Relaxed structures from a DFT study of a Si dangling bond (backed by three O) near the interface of SiO2 on Si(001) (model 2)

They can include metastable forms and reference structures, such as a clean host or a free molecule. Learned potentials proposed many of the starting structures, and made any amorphous part.

A reaction's end (FH7O85Si167), relaxed in r2SCAN:
260
Lattice="12.1738 0 0 0 12.1738 0 0.0833 -0.0539 29.9199" pbc="T T T"
H 12.121 8.179 0.056
Si 9.066 6.947 0.208
Si 7.023 10.745 0.543
Si 4.107 5.247 0.663
O 7.849 7.931 0.662
Si 0.936 0.41 0.817
O 8.603 5.573 0.929
H 3.53 1.231 1.111
Si 10.063 3.007 1.1
O 3.866 6.799 1.055
Si 11.162 7.755 1.091
O 2.044 11.422 1.141
Si 4.916 1.76 1.213
Si 0.025 4.096 1.222
Si 10.909 11.645 1.258
Si 7.315 8.839 1.941
O 2.986 9.099 1.883
Si 6.146 0.054 2.213
Si 8.733 4.591 2.234
Si 1.134 2.334 2.3
Si 4.738 3.757 2.366
Si 3.54 7.649 2.411
Si 9.922 1.148 2.487
Si 12.054 6.068 2.463
Si 10.993 9.655 2.464
Si 2.513 10.563 2.453
Si 6.737 4.272 3.534
Si 5.586 7.998 3.506
Si 7.928 0.66 3.637
Si 9.031 9.187 3.619
Si 4.352 11.496 3.614
Si 2.959 3.004 3.679
Si 1.796 6.675 3.702
Si 10.273 5.458 3.821
Si 0.636 10.221 3.827
Si 11.649 1.811 3.878
Si 6.128 6.124 4.896
Si 3.678 1.163 4.976
Si 7.307 2.477 4.99
Si 2.392 4.837 5.049
Si 9.638 7.349 5.044
Si 4.938 9.713 5.015
Si 8.49 10.991 5.018
Si 0.05 12.104 5.13
Si 10.972 3.655 5.158
Si 1.222 8.429 5.167
Si 4.29 5.478 6.308
Si 1.895 0.561 6.418
Si 5.487 1.828 6.351
Si 9.111 3.032 6.426
Si 7.855 6.702 6.404
Si 11.501 7.886 6.432
Si 3.103 9.092 6.403
Si 6.704 10.357 6.405
Si 10.335 11.538 6.403
Si 0.618 4.269 6.485
Si 6.096 0.01 7.739
Si 4.881 3.658 7.716
Si 3.679 7.27 7.746
Si 9.738 1.191 7.762
Si 1.25 2.397 7.771
Si 8.5 4.872 7.764
Si 12.142 6.087 7.817
Si 7.279 8.528 7.768
Si 10.937 9.726 7.781
Si 2.484 10.918 7.775
Si 7.921 0.582 9.112
Si 11.584 1.776 9.118
Si 3.067 3.035 9.116
Si 6.687 4.248 9.126
Si 1.832 6.713 9.121
Si 5.464 7.915 9.133
Si 9.108 9.117 9.125
Si 0.621 10.331 9.114
Si 4.293 11.569 9.122
Si 10.318 5.459 9.154
Si 3.668 1.201 10.493
Si 7.289 2.388 10.466
Si 10.944 3.597 10.464
Si 2.441 4.872 10.456
Si 6.098 6.097 10.477
Si 9.726 7.314 10.491
Si 1.225 8.533 10.506
Si 4.87 9.755 10.493
Si 8.526 10.943 10.491
Si 12.194 12.131 10.51
Si 9.117 2.959 11.814
Si 0.601 4.248 11.788
Si 4.272 5.48 11.816
Si 6.697 10.365 11.845
Si 1.858 0.563 11.874
Si 5.484 1.789 11.867
Si 7.91 6.728 11.852
Si 11.545 7.937 11.854
Si 3.043 9.184 11.867
Si 10.363 11.5 11.871
Si 1.248 2.438 13.138
Si 8.5 4.823 13.093
Si 12.123 6.069 13.13
Si 3.685 7.333 13.141
Si 9.71 1.132 13.21
Si 4.902 3.655 13.175
Si 7.351 8.597 13.222
Si 10.979 9.718 13.325
Si 2.428 10.942 13.349
Si 6.034 12.125 13.264
Si 11.598 1.791 14.448
Si 1.8 6.737 14.381
Si 3.08 3.036 14.498
Si 6.739 4.265 14.527
Si 10.271 5.427 14.465
Si 5.516 7.954 14.51
Si 7.87 0.515 14.599
Si 9.136 9.162 14.709
Si 4.266 11.498 14.748
Si 0.597 10.342 14.768
Si 2.542 4.978 15.69
Si 10.971 3.598 15.772
Si 6.351 6.198 15.816
Si 7.397 2.443 15.851
Si 9.401 7.109 15.876
Si 12.147 0.141 16.017
Si 3.663 1.28 15.959
Si 1.155 8.344 15.979
Si 4.856 9.564 16.112
Si 8.483 10.981 16.16
O 7.867 6.647 16.436
Si 0.609 4.477 16.947
Si 4.221 6.026 17.032
Si 11.484 7.281 17.139
Si 10.097 0.279 17.248
Si 5.562 1.983 17.194
Si 9.35 2.611 17.183
Si 1.793 0.902 17.343
Si 3.211 8.219 17.292
Si 6.744 9.937 17.54
O 12.123 5.845 17.601
O 5.31 3.321 18.086
O 6.021 0.834 18.24
H 2.161 11.944 18.232
Si 1.452 2.989 18.506
O 11.335 8.07 18.544
O 9.139 3.398 18.637
Si 4.261 4.392 18.7
O 3.011 8.53 18.898
O 2.882 3.595 19.033
Si 6.009 11.59 19.003
O 9.904 10.161 19.172
O 8.832 7.846 19.415
Si 7.276 8.378 19.362
Si 10.492 11.65 19.399
O 6.262 7.098 19.508
Si 10.237 8.639 19.562
O 4.522 11.368 19.619
O 0.464 2.909 19.79
O 12.057 11.678 19.866
O 4.863 4.924 20.102
Si 8.902 3.227 20.234
O 7.053 11.695 20.25
O 7.885 1.989 20.46
Si 2.945 8.328 20.506
H 7.027 9.22 20.548
O 9.639 0.064 20.656
Si 5.377 6.349 20.662
O 2.326 0.026 20.812
O 1.446 7.91 20.943
Si 8.114 0.483 20.956
O 10.302 2.873 20.953
O 8.241 4.503 20.982
O 4.074 7.263 21
O 10.987 8.684 20.986
Si 3.655 11.271 20.977
Si 11.887 2.742 21.201
O 3.246 9.736 21.225
Si 0.749 12.097 21.184
Si 12.2 7.902 21.721
O 0.156 1.301 21.782
O 11.721 6.365 21.782
O 6.289 5.975 21.955
O 4.564 11.726 22.225
O 0.119 3.845 22.29
Si 7.336 4.779 22.315
O 0.645 10.966 22.306
F 7.906 0.384 22.518
O 6.595 3.389 22.741
O 8.579 8.194 22.667
H 9.149 8.956 22.813
Si 12.002 5.285 22.937
O 0.123 8.611 23.188
H 7.837 8.332 23.266
O 8.221 5.195 23.609
Si 12.219 10.186 23.568
O 1.144 5.785 23.712
Si 4.601 0.004 23.77
O 4.971 1.566 23.773
O 10.689 10.701 23.782
O 10.804 5.305 24.001
Si 6.122 2.637 24.099
O 3.138 11.905 24.411
Si 9.425 4.783 24.611
O 5.699 11.377 24.633
O 9.569 3.167 24.716
O 8.209 10.625 24.79
O 7.326 1.875 24.88
O 5.594 6.362 24.95
O 6.352 8.863 24.939
O 0.951 10.491 24.882
O 3.225 5.221 25.019
Si 9.727 11.097 25.03
O 5.48 3.752 25.066
O 9.672 0.535 25.224
Si 1.64 5.402 25.185
Si 8.848 1.919 25.44
Si 6.725 10.386 25.357
Si 4.736 5.1 25.492
Si 2.381 10.977 25.489
O 0.962 3.976 25.604
Si 6.05 7.594 25.886
O 3.305 9.705 25.879
O 9.213 5.444 26.079
O 1.266 6.619 26.194
O 10.32 10.191 26.229
O 2.909 2.459 26.543
O 7.381 7.23 26.723
O 0.448 1.554 26.819
Si 1.373 2.91 26.762
O 4.866 7.926 26.932
O 2.15 11.757 26.883
O 8.817 2.238 27.023
O 6.66 10.517 26.986
O 4.737 5.167 27.111
H 3.62 2.643 27.167
Si 8.284 6.01 27.275
Si 3.726 9.002 27.285
O 12.019 8.504 27.5
Si 1.089 7.428 27.587
Si 11.131 9.876 27.578
Si 0.904 0.233 27.675
O 7.309 4.8 27.762
O 2.427 8.288 27.927
O 12.012 11.209 27.868
O 5.422 2.915 28.072
O 1.143 3.692 28.142
Si 5.771 4.506 28.147
O 5.511 0.292 28.26
O 4.403 10.062 28.321
Si 5.825 10.863 28.363
O 9.278 0.148 28.496
Si 8.887 1.722 28.534
O 9.154 6.584 28.521
O 0.917 6.277 28.733
O 10.002 9.784 28.763
Si 5.866 1.676 29.033
O 1.279 0.749 29.168
O 7.46 1.832 29.28
Si 1.309 4.785 29.298
O 9.886 2.639 29.411
O 5.491 5.123 29.606
Si 9.389 11.091 29.585
O 2.881 4.72 29.75

A reaction's end (FH7O85Si167), relaxed in r2SCAN:
260
Lattice="12.1738 0 0 0 12.1738 0 0.0833 -0.0539 29.9199" pbc="T T T"
H 12.121 8.172 0.064
Si 9.08 6.964 0.255
Si 7.012 10.731 0.56
Si 4.104 5.248 0.652
O 7.847 7.923 0.711
Si 0.924 0.398 0.824
O 8.622 5.567 0.935
Si 10.063 3.007 1.112
O 3.858 6.797 1.053
Si 11.176 7.759 1.117
O 2.038 11.414 1.147
H 3.48 1.227 1.16
Si 4.866 1.751 1.24
Si 0.026 4.102 1.216
Si 10.908 11.63 1.29
O 2.983 9.093 1.887
Si 7.303 8.839 1.975
Si 6.131 0.051 2.217
Si 8.736 4.588 2.245
Si 1.128 2.333 2.296
Si 4.725 3.763 2.366
Si 3.538 7.642 2.413
Si 9.918 1.145 2.496
Si 12.058 6.061 2.475
Si 10.998 9.647 2.495
Si 2.51 10.557 2.458
Si 6.732 4.266 3.532
Si 5.579 7.989 3.518
Si 7.92 0.656 3.637
Si 9.029 9.184 3.638
Si 4.348 11.487 3.621
Si 2.951 3.002 3.681
Si 1.8 6.667 3.709
Si 10.274 5.455 3.83
Si 0.643 10.216 3.843
Si 11.648 1.81 3.881
Si 6.126 6.114 4.9
Si 3.676 1.158 4.975
Si 7.304 2.472 4.99
Si 4.935 9.705 5.022
Si 8.489 10.992 5.024
Si 2.39 4.83 5.056
Si 9.637 7.343 5.053
Si 0.052 12.103 5.133
Si 10.971 3.65 5.164
Si 1.227 8.419 5.174
Si 4.29 5.464 6.311
Si 1.898 0.555 6.42
Si 5.486 1.819 6.35
Si 9.11 3.024 6.425
Si 7.854 6.69 6.406
Si 11.503 7.878 6.433
Si 3.106 9.08 6.409
Si 6.704 10.348 6.407
Si 10.338 11.534 6.403
Si 0.617 4.262 6.49
Si 6.097 0 7.738
Si 4.882 3.645 7.718
Si 3.682 7.255 7.746
Si 9.742 1.185 7.76
Si 1.252 2.388 7.77
Si 8.5 4.861 7.765
Si 12.142 6.081 7.818
Si 7.279 8.517 7.767
Si 10.941 9.719 7.777
Si 2.488 10.908 7.771
Si 7.926 0.569 9.106
Si 11.589 1.765 9.116
Si 3.068 3.022 9.114
Si 6.689 4.234 9.125
Si 1.834 6.703 9.118
Si 5.467 7.898 9.129
Si 9.112 9.104 9.117
Si 0.627 10.318 9.107
Si 4.296 11.555 9.119
Si 10.32 5.448 9.151
Si 2.442 4.86 10.448
Si 3.67 1.185 10.486
Si 7.295 2.373 10.46
Si 10.95 3.587 10.458
Si 6.103 6.084 10.476
Si 9.731 7.304 10.485
Si 1.23 8.524 10.503
Si 4.87 9.734 10.485
Si 8.532 10.928 10.481
Si 0.03 12.116 10.501
Si 9.126 2.943 11.804
Si 0.606 4.236 11.782
Si 4.27 5.468 11.805
Si 7.919 6.713 11.847
Si 11.552 7.922 11.847
Si 6.7 10.341 11.825
Si 1.864 0.544 11.87
Si 5.489 1.771 11.853
Si 3.046 9.17 11.867
Si 10.376 11.476 11.854
Si 1.255 2.424 13.124
Si 8.517 4.808 13.085
Si 12.134 6.057 13.125
Si 3.685 7.314 13.138
Si 9.725 1.107 13.182
Si 4.905 3.64 13.151
Si 7.361 8.583 13.213
Si 6.028 12.094 13.237
Si 10.988 9.7 13.318
Si 2.432 10.927 13.354
Si 11.607 1.766 14.428
Si 1.804 6.719 14.39
Si 7.88 0.466 14.54
Si 3.091 3.017 14.479
Si 6.74 4.251 14.495
Si 10.291 5.408 14.46
Si 5.522 7.937 14.491
Si 9.149 9.139 14.701
Si 4.274 11.488 14.748
Si 0.601 10.319 14.773
Si 2.562 4.952 15.68
Si 7.399 2.392 15.755
Si 10.992 3.568 15.755
Si 6.366 6.184 15.792
Si 9.417 7.087 15.874
Si 12.15 0.126 16.005
Si 3.671 1.279 15.956
Si 1.156 8.321 15.997
Si 4.851 9.537 16.099
Si 8.493 10.967 16.134
O 7.877 6.63 16.422
Si 0.646 4.405 16.945
Si 4.248 6.021 17
Si 9.309 2.609 17.102
Si 10.085 0.29 17.212
Si 5.602 1.983 17.153
Si 11.499 7.215 17.152
Si 1.803 0.86 17.341
Si 3.215 8.191 17.307
Si 6.744 9.926 17.502
O 12.148 5.774 17.568
O 5.493 3.37 18.006
O 5.993 0.836 18.229
H 2.191 11.876 18.187
Si 1.563 2.954 18.517
O 8.935 3.429 18.497
Si 4.389 4.38 18.633
O 11.357 7.887 18.617
O 3.062 3.489 18.876
O 3.005 8.464 18.922
Si 5.982 11.572 18.948
O 10.064 10.102 18.999
Si 7.276 8.396 19.348
Si 10.537 11.615 19.324
O 6.275 7.105 19.473
O 8.837 7.889 19.479
Si 10.287 8.613 19.553
O 4.514 11.339 19.6
O 12.096 11.695 19.805
O 0.804 3.005 19.941
Si 8.942 3.176 20.103
O 4.924 4.906 20.067
O 7.056 11.632 20.169
O 7.977 1.91 20.399
O 10.47 2.819 20.45
Si 2.966 8.285 20.536
Si 5.43 6.328 20.641
H 6.998 9.202 20.559
O 9.643 12.076 20.602
O 2.335 0.002 20.808
Si 8.133 0.392 20.88
O 8.368 4.417 20.976
O 4.117 7.225 21.014
O 1.469 7.889 21.017
O 11.005 8.719 20.99
Si 3.661 11.247 20.968
Si 11.924 2.75 21.128
O 3.277 9.706 21.227
Si 0.75 12.102 21.151
O 0.145 1.303 21.733
O 11.674 6.407 21.847
Si 12.199 7.93 21.762
O 6.413 5.952 21.886
O 4.566 11.718 22.216
O 12.052 3.837 22.295
Si 7.426 4.725 22.276
O 0.612 10.971 22.271
O 7.88 0.364 22.497
O 6.606 3.381 22.678
H 8.938 1.394 22.874
F 9.591 2.103 22.883
Si 11.957 5.287 22.967
H 7.882 11.72 23.016
O 0.087 8.658 23.223
O 8.298 5.125 23.587
Si 12.2 10.245 23.572
O 5.004 1.576 23.747
O 1.175 5.701 23.665
Si 4.603 0.025 23.754
O 10.705 10.826 23.837
Si 6.15 2.656 24.053
O 10.836 5.364 24.111
O 3.142 11.959 24.41
O 5.699 11.392 24.617
Si 9.442 4.862 24.712
O 8.194 10.745 24.724
O 7.389 1.943 24.822
O 0.957 10.548 24.867
O 5.488 3.767 25.011
O 3.285 5.313 25.005
O 5.717 6.358 24.994
O 6.374 8.897 24.976
O 9.613 3.319 25.141
Si 9.726 11.165 25.082
Si 1.686 5.403 25.157
O 9.665 0.594 25.355
Si 6.733 10.422 25.36
Si 4.79 5.122 25.485
Si 2.386 11.016 25.478
Si 8.83 1.983 25.566
O 1.067 3.961 25.597
O 3.311 9.74 25.839
Si 6.054 7.636 25.921
O 9.16 5.721 26.056
O 1.259 6.621 26.15
O 10.232 10.182 26.256
O 2.937 2.398 26.656
O 0.47 1.553 26.807
Si 1.406 2.901 26.781
O 7.313 7.366 26.893
O 4.779 7.899 26.873
O 2.156 11.751 26.895
O 6.697 10.572 26.985
O 8.562 2.158 27.145
O 4.763 5.117 27.105
H 3.663 2.745 27.184
Si 3.696 9.021 27.247
Si 8.269 6.139 27.328
Si 1.068 7.433 27.544
O 11.982 8.492 27.462
Si 11.104 9.868 27.576
Si 0.897 0.225 27.669
O 7.346 4.872 27.77
O 11.993 11.203 27.821
O 2.381 8.335 27.884
O 5.54 2.914 28.099
O 1.112 3.7 28.14
Si 5.821 4.515 28.156
O 5.511 0.295 28.286
O 4.421 10.053 28.28
Si 5.834 10.868 28.362
O 9.284 0.126 28.556
Si 8.826 1.676 28.637
O 9.18 6.649 28.565
O 0.922 6.288 28.7
O 10.012 9.766 28.792
Si 5.864 1.663 29.089
O 1.247 0.728 29.172
Si 1.305 4.8 29.284
O 9.855 2.638 29.428
O 7.444 1.739 29.473
O 5.497 5.134 29.606
Si 9.39 11.059 29.629
O 2.881 4.728 29.725

A reaction's end (FH7O85Si167), relaxed in r2SCAN:
260
Lattice="12.1738 0 0 0 12.1738 0 0.0833 -0.0539 29.9199" pbc="T T T"
H 12.125 8.179 0.058
Si 9.068 6.948 0.203
Si 7.027 10.749 0.549
Si 4.11 5.247 0.664
O 7.852 7.934 0.657
Si 0.94 0.415 0.823
O 8.603 5.575 0.925
H 3.534 1.234 1.111
Si 10.063 3.008 1.103
O 3.863 6.798 1.053
Si 11.163 7.755 1.089
O 2.045 11.423 1.142
Si 4.919 1.764 1.217
Si 0.026 4.095 1.222
Si 10.911 11.649 1.26
Si 7.317 8.838 1.939
O 2.985 9.099 1.882
Si 6.147 0.056 2.217
Si 8.733 4.593 2.231
Si 1.135 2.336 2.305
Si 4.738 3.76 2.369
Si 3.539 7.649 2.41
Si 9.921 1.149 2.49
Si 12.054 6.068 2.462
Si 10.992 9.656 2.462
Si 2.512 10.563 2.453
Si 6.738 4.272 3.534
Si 5.586 7.998 3.503
Si 7.928 0.66 3.64
Si 9.031 9.186 3.619
Si 4.351 11.496 3.615
Si 2.96 3.005 3.682
Si 1.795 6.675 3.702
Si 10.272 5.458 3.82
Si 0.634 10.221 3.826
Si 11.648 1.811 3.881
Si 6.126 6.124 4.895
Si 3.675 1.162 4.977
Si 7.305 2.477 4.992
Si 9.636 7.348 5.043
Si 4.936 9.711 5.013
Si 8.488 10.989 5.018
Si 2.389 4.837 5.05
Si 0.047 12.103 5.13
Si 10.968 3.655 5.159
Si 1.219 8.428 5.166
Si 4.287 5.477 6.308
Si 1.892 0.56 6.418
Si 5.484 1.826 6.351
Si 9.107 3.032 6.427
Si 7.853 6.701 6.403
Si 11.498 7.884 6.431
Si 3.1 9.091 6.401
Si 6.701 10.355 6.404
Si 10.332 11.536 6.403
Si 0.614 4.268 6.485
Si 6.092 0.007 7.738
Si 4.876 3.655 7.716
Si 3.675 7.268 7.744
Si 9.734 1.189 7.761
Si 1.245 2.395 7.77
Si 8.493 4.871 7.765
Si 12.137 6.086 7.816
Si 7.274 8.526 7.767
Si 10.933 9.723 7.779
Si 2.48 10.915 7.773
Si 7.916 0.578 9.11
Si 11.579 1.774 9.117
Si 3.062 3.032 9.115
Si 6.68 4.246 9.126
Si 1.828 6.71 9.119
Si 5.459 7.912 9.131
Si 9.104 9.113 9.123
Si 0.617 10.327 9.111
Si 4.289 11.565 9.12
Si 10.313 5.457 9.153
Si 3.662 1.196 10.491
Si 7.283 2.384 10.463
Si 10.938 3.595 10.463
Si 2.435 4.869 10.455
Si 6.088 6.095 10.478
Si 9.719 7.311 10.489
Si 1.219 8.53 10.504
Si 4.864 9.75 10.492
Si 8.521 10.938 10.489
Si 12.188 12.127 10.507
Si 9.111 2.954 11.811
Si 0.595 4.247 11.787
Si 4.261 5.479 11.819
Si 7.903 6.724 11.85
Si 6.691 10.359 11.842
Si 1.852 0.556 11.871
Si 5.479 1.784 11.863
Si 11.538 7.932 11.851
Si 3.036 9.179 11.865
Si 10.357 11.493 11.867
Si 1.243 2.434 13.131
Si 8.491 4.818 13.089
Si 12.116 6.066 13.13
Si 3.668 7.33 13.147
Si 9.704 1.126 13.203
Si 4.896 3.65 13.17
Si 7.343 8.591 13.221
Si 10.972 9.71 13.321
Si 2.419 10.934 13.348
Si 6.028 12.119 13.26
Si 11.594 1.783 14.437
Si 1.781 6.739 14.396
Si 3.075 3.03 14.492
Si 6.731 4.26 14.524
Si 10.262 5.421 14.459
Si 5.505 7.948 14.508
Si 7.865 0.509 14.594
Si 9.13 9.153 14.705
Si 4.257 11.494 14.742
Si 0.588 10.329 14.769
Si 2.537 4.971 15.685
Si 7.393 2.437 15.845
Si 10.963 3.588 15.758
Si 6.338 6.191 15.816
Si 9.389 7.098 15.873
Si 12.143 0.133 16.003
Si 3.658 1.274 15.953
Si 1.126 8.339 16.008
Si 4.842 9.561 16.103
Si 8.483 10.975 16.153
O 7.854 6.64 16.434
Si 0.605 4.456 16.93
Si 4.21 6.018 17.035
Si 10.098 0.276 17.236
Si 5.558 1.977 17.187
Si 9.349 2.599 17.173
Si 11.448 7.254 17.17
Si 1.788 0.883 17.334
Si 3.2 8.215 17.293
Si 6.733 9.94 17.523
O 12.118 5.82 17.587
O 5.308 3.317 18.077
O 6.018 0.831 18.235
H 2.163 11.924 18.22
Si 1.443 2.968 18.491
O 9.148 3.371 18.634
O 11.241 7.951 18.609
Si 4.249 4.375 18.696
O 3.015 8.536 18.9
O 2.874 3.57 19.018
Si 6.012 11.588 18.999
O 9.982 10.16 19.11
Si 7.192 8.375 19.349
O 6.254 7.026 19.441
Si 10.525 11.655 19.382
O 8.759 7.921 19.531
Si 10.203 8.653 19.612
O 4.528 11.366 19.622
O 0.454 2.9 19.774
O 12.09 11.704 19.856
O 4.833 4.896 20.112
Si 8.906 3.19 20.23
O 7.062 11.677 20.236
O 7.903 1.947 20.459
Si 2.962 8.327 20.507
H 6.741 9.173 20.506
O 9.672 0.057 20.64
Si 5.378 6.324 20.632
O 2.348 0.032 20.831
Si 8.138 0.434 20.96
O 10.307 2.866 20.962
O 8.241 4.476 20.961
O 4.099 7.265 20.985
O 1.469 7.897 20.955
O 11.021 8.718 21
Si 3.672 11.268 20.985
Si 11.893 2.745 21.195
O 3.254 9.734 21.23
Si 0.768 12.112 21.186
Si 12.221 7.918 21.729
O 0.18 1.315 21.79
O 11.709 6.39 21.801
O 6.312 5.973 21.918
O 8.601 9.78 21.923
O 4.586 11.71 22.235
O 0.13 3.864 22.267
Si 7.35 4.774 22.295
O 0.645 10.979 22.307
F 7.923 0.396 22.524
H 7.892 9.558 22.533
H 9.363 9.954 22.489
O 6.618 3.395 22.756
Si 12.012 5.293 22.935
O 0.151 8.623 23.2
O 8.258 5.235 23.564
Si 0.066 10.199 23.577
O 1.155 5.789 23.709
Si 4.62 0.009 23.775
O 4.977 1.574 23.762
O 10.703 10.709 23.798
O 10.822 5.299 24.011
Si 6.127 2.639 24.105
O 3.158 11.909 24.421
Si 9.429 4.789 24.599
O 5.725 11.402 24.646
O 9.548 3.174 24.701
O 8.224 10.624 24.823
O 7.321 1.869 24.896
O 5.605 6.367 24.95
O 0.966 10.512 24.89
O 3.234 5.229 25.015
O 6.336 8.887 24.951
O 5.486 3.757 25.069
Si 9.74 11.106 25.053
O 9.681 0.545 25.229
Si 1.648 5.403 25.184
Si 8.846 1.924 25.443
Si 6.732 10.396 25.379
Si 4.743 5.107 25.493
Si 2.399 10.986 25.5
O 0.974 3.973 25.597
Si 6.054 7.606 25.881
O 3.314 9.709 25.889
O 9.204 5.452 26.063
O 1.27 6.615 26.196
O 10.346 10.202 26.242
O 2.919 2.464 26.54
O 7.389 7.245 26.717
O 0.458 1.553 26.821
Si 1.382 2.91 26.759
O 4.871 7.921 26.935
O 2.168 11.766 26.894
O 8.83 2.248 27.024
O 6.668 10.528 27.007
O 4.736 5.17 27.111
H 3.627 2.639 27.169
Si 8.283 6.018 27.268
Si 3.734 8.998 27.293
O 12.028 8.502 27.507
Si 1.097 7.423 27.591
Si 11.149 9.878 27.594
Si 0.919 0.237 27.684
O 7.308 4.809 27.755
O 2.434 8.283 27.931
O 12.034 11.206 27.886
O 5.427 2.919 28.073
O 1.148 3.693 28.138
Si 5.772 4.511 28.146
O 5.5 0.294 28.271
O 4.408 10.056 28.332
Si 5.824 10.867 28.379
O 9.285 0.149 28.492
Si 8.893 1.723 28.533
O 9.157 6.585 28.515
O 0.923 6.274 28.737
O 10.012 9.787 28.77
Si 5.868 1.68 29.037
O 1.289 0.761 29.176
O 7.463 1.828 29.275
Si 1.314 4.781 29.299
O 9.889 2.639 29.413
O 5.495 5.125 29.607
Si 9.393 11.096 29.587
O 2.885 4.714 29.751
